Simulation summary

Task: estimate the LAK on r2SCAN geometries result for a Zn atom (bonded to 5 O; to 4 O without the defect; 3.67 Å from the defect) at interstitial H (charge -1; as a hydroxyl; nearest metals Zn at 2.5 Å, Zn at 2.5 Å, Zn at 2.5 Å, Zn at 2.6 Å and Zn at 3.1 Å) in a-In-Zn-O (cation ratio In:Zn = 1:5) (remark: such values missed their lab check; a learned potential made the glass; it may ionize in a larger cell; metals trap two of the electrons, and in HSE06 such forms are almost never as stable as charge +1; the sign means little, as η is near 1).
Answer: nuclear quadrupole coupling constant C_Q of ⁶⁷Zn 13.4 MHz

Task: estimate the DFT (r2SCAN) result for a Zn atom (bonded to 5 O; 3.78 Å from the defect) at an O vacancy (charge +2; the missing O was bonded to 2 Ga and 1 Zn; nearest metals Ga at 1.8 Å, Zn at 1.9 Å, Ga at 2.7 Å, In at 3.1 Å and Zn at 3.1 Å) in amorphous oxide with a metal composition of In:Ga:Zn = 1:3:6 (remark: such values missed their lab check; a learned potential made the glass).
Answer: nuclear quadrupole coupling constant C_Q of ⁶⁷Zn 5.8 MHz and EFG asymmetry parameter η 0.09

Task: estimate the LAK on r2SCAN geometries result for a Zn atom (bonded to 4 O at 1.92 to 2.13 Å) in a-Ga-Zn-O (cation ratio Ga:Zn = 1:1) (non-defective cell, melt-quench realization 5) (remark: such values missed their lab check; a learned potential made the glass; the sign means little, as η is near 1).
Answer: nuclear quadrupole coupling constant C_Q of ⁶⁷Zn 13.6 MHz

Task: estimate the HSE06 on r2SCAN geometries result for a Zn atom (bonded to 4 O; 3.95 Å from the defect) at an O vacancy (charge 0; the missing O was bonded to 3 Ga; nearest metals Ga at 1.4 Å, Ga at 1.7 Å, Ga at 2.4 Å, Zn at 3.4 Å and Zn at 3.7 Å) in amorphous Ga-Zn oxide (Ga:Zn = 1:2) (remark: such values missed their lab check; a learned potential made the glass; includes a lasting rearrangement of the glass).
Answer: nuclear quadrupole coupling constant C_Q of ⁶⁷Zn 31.7 MHz

Task: estimate the LAK on r2SCAN geometries result for a Zn atom (bonded to 4 O; 2.64 Å from the defect) at interstitial H (charge -1; as a hydroxyl; nearest metals Zn at 2.4 Å, In at 2.5 Å, Zn at 2.6 Å, In at 2.7 Å and Zn at 2.7 Å) in a-In-Zn-O (cation ratio In:Zn = 1:2) (remark: such values missed their lab check; a learned potential made the glass; it may ionize in a larger cell; metals trap two of the electrons, and in HSE06 such forms are almost never as stable as charge +1).
Answer: nuclear quadrupole coupling constant C_Q of ⁶⁷Zn -17.4 MHz

Task: estimate the HSE06 on r2SCAN geometries result for a Zn atom (bonded to 4 O; 2.71 Å from the defect) at an O vacancy (charge +2; the missing O was bonded to 5 Zn; nearest metals Zn at 2.3 Å, Zn at 2.3 Å, Zn at 2.4 Å, Zn at 2.6 Å and Zn at 2.7 Å) in a-Ga-Zn-O (cation ratio Ga:Zn = 1:5) (remark: such values missed their lab check; a learned potential made the glass; includes a lasting rearrangement of the glass).
Answer: nuclear quadrupole coupling constant C_Q of ⁶⁷Zn 31.0 MHz

Q: What does LAK on r2SCAN geometries give for a Zn atom (bonded to 5 O; to 4 O without the defect; 2.40 Å from the defect) at interstitial H (charge +1; as a hydroxyl; nearest metals Ga at 2.3 Å, Zn at 2.4 Å, Ga at 2.5 Å, Ga at 2.5 Å and Zn at 2.6 Å) in a-Ga-Zn-O (cation ratio Ga:Zn = 2:1) (remark: such values missed their lab check; a learned potential made the glass)?
A: The nuclear quadrupole coupling constant C_Q of ⁶⁷Zn is -29.3 MHz.

Q: What does LAK on r2SCAN geometries give for a Zn atom (bonded to 4 O; 2.51 Å from the defect) at interstitial H (charge +1; as a hydroxyl; nearest metals Zn at 2.3 Å, Zn at 2.4 Å, Zn at 2.5 Å, Zn at 2.8 Å and In at 3.3 Å) in a-In-Zn-O (cation ratio In:Zn = 1:3) (remark: such values missed their lab check; a learned potential made the glass; includes a lasting rearrangement of the glass)?
A: The nuclear quadrupole coupling constant C_Q of ⁶⁷Zn is 23.5 MHz.

Q: What does HSE06 on r2SCAN geometries give for a Zn atom (bonded to 4 O; 3.19 Å from the defect) at interstitial H (charge -1; as H on metal; nearest metals Zn at 1.7 Å, Zn at 1.8 Å, Zn at 2.9 Å, Zn at 2.9 Å and In at 3.1 Å) in amorphous In-Ga-Zn oxide (In:Ga:Zn = 5:1:6) (remark: such values missed their lab check; a learned potential made the glass; usually not the lowest form at this charge)?
A: The nuclear quadrupole coupling constant C_Q of ⁶⁷Zn is 20.0 MHz.

Task: estimate the HSE06 on r2SCAN geometries result for a Zn atom (bonded to 4 O; 2.97 Å from the defect) at an O vacancy holding two H (charge +2; as one H on metal and a hydroxyl; the missing O was bonded to 3 In; nearest metals In at 2.0 Å, In at 2.3 Å, In at 2.7 Å, Zn at 2.8 Å and In at 3.5 Å) in a-In-Zn-O (cation ratio In:Zn = 5:1) (remark: such values missed their lab check; a learned potential made the glass).
Answer: nuclear quadrupole coupling constant C_Q of ⁶⁷Zn -26.2 MHz

Q: What does HSE06 on r2SCAN geometries give for a Zn atom (bonded to 4 O; 2.56 Å from the defect) at interstitial H (charge -1; as a hydroxyl; nearest metals Zn at 2.5 Å, Zn at 2.6 Å, Zn at 2.6 Å, Zn at 2.6 Å and In at 2.7 Å) in amorphous oxide with a metal composition of In:Ga:Zn = 1:1:2 (remark: such values missed their lab check; a learned potential made the glass; it may ionize in a larger cell; metals trap two of the electrons, and in HSE06 such forms are almost never as stable as charge +1; includes a lasting rearrangement of the glass)?
A: The nuclear quadrupole coupling constant C_Q of ⁶⁷Zn is 27.2 MHz.

Q: What does LAK on r2SCAN geometries give for a Zn atom (bonded to 3 O; to 4 O without the defect; 1.99 Å from the defect) at an O vacancy (charge 0; the missing O was bonded to 1 In and 3 Zn; nearest metals In at 1.9 Å, Zn at 2.0 Å, Zn at 2.3 Å, Zn at 2.4 Å and In at 2.9 Å) in amorphous In-Zn oxide (In:Zn = 1:1) (remark: such values missed their lab check; a learned potential made the glass; it may ionize in a larger cell)?
A: The nuclear quadrupole coupling constant C_Q of ⁶⁷Zn is 12.8 MHz.

Q: What does DFT (r2SCAN) give for a Zn atom (bonded to 4 O; 3.97 Å from the defect) at an O vacancy holding one H (charge +1; as H on metal; the missing O was bonded to 2 In and 2 Zn; nearest metals Zn at 1.9 Å, Zn at 1.9 Å, In at 2.1 Å, In at 2.5 Å and Zn at 3.7 Å) in amorphous In-Ga-Zn oxide (In:Ga:Zn = 3:1:1) (remark: such values missed their lab check; a learned potential made the glass)?
A: The nuclear quadrupole coupling constant C_Q of ⁶⁷Zn is 18.8 MHz and the EFG asymmetry parameter η is 0.69.

Q: What does LAK on r2SCAN geometries give for a Zn atom (bonded to 4 O at 1.98 to 2.03 Å) in amorphous oxide with a metal composition of In:Ga:Zn = 2:3:1 (non-defective cell, melt-quench realization 5) (remark: such values missed their lab check; a learned potential made the glass; the sign means little, as η is near 1)?
A: The nuclear quadrupole coupling constant C_Q of ⁶⁷Zn is 13.8 MHz.

Task: estimate the LAK on r2SCAN geometries result for a Zn atom (bonded to 4 O; 3.41 Å from the defect) at interstitial H (charge +1; as a hydroxyl; nearest metals Zn at 2.4 Å, In at 2.5 Å, Zn at 2.5 Å, In at 2.6 Å and Zn at 2.7 Å) in amorphous In-Ga-Zn oxide (In:Ga:Zn = 1:1:4) (remark: such values missed their lab check; a learned potential made the glass; includes a lasting rearrangement of the glass).
Answer: nuclear quadrupole coupling constant C_Q of ⁶⁷Zn -8.9 MHz

Q: What does DFT (r2SCAN) give for a Zn atom (bonded to 4 O; 2.49 Å from the defect) at an O vacancy holding two H (charge +2; as one H on metal and a hydroxyl; the missing O was bonded to 2 In and 2 Zn; nearest metals In at 2.1 Å, In at 2.1 Å, Zn at 2.2 Å, Zn at 2.5 Å and Ga at 3.4 Å) in amorphous InGaZnO<sub>4</sub> generated with a cooling rate of 3 K/ps (remark: such values missed their lab check; a learned potential made the glass)?
A: The nuclear quadrupole coupling constant C_Q of ⁶⁷Zn is 48.6 MHz and the EFG asymmetry parameter η is 0.53.